Computed values

single Cu adatom on a 2-ML pseudomorphic Zn film on Cu(111) by RPBE (remark: the same calculation in r2SCAN+rVV10 missed its lab check on metal adatoms; the adatom is metastable, as it's lower once it enters or rearranges the surface; the added element's arrangement is assumed) → adatom binding energy relative to the free atom (negative = bound) -1.690 eV
a single Mo adatom on Ru(0001) with Mg in a quarter of its top layer by RPBE (remark: the same calculation in r2SCAN+rVV10 missed its lab check on metal adatoms; the added element's arrangement is assumed) → adatom binding energy relative to the free atom (negative = bound) -5.197 eV
a single Ir adatom on Mo(110) under 3% of biaxial compression by PBEsol (remark: the same calculation in r2SCAN+rVV10 missed its lab check on metal adatoms) → adatom binding energy relative to the free atom (negative = bound) -8.106 eV